Simulation summary

[Co(C7H4O3)(H2O)4] species in an aqueous medium, octahedral, quartet, ligand bound by 1 carboxyl O and 1 phenolic O; ligand, in any protonation state: salicylate
functional: B3LYP-D4/C-PCM with no outer waters
bond length from Co to the ligand's phenolic O: 1.971 Å
bond length from Co to the ligand's carboxyl O: 2.037 Å
shortest bond length from Co to water: 2.157 Å
longest bond length from Co to water: 2.200 Å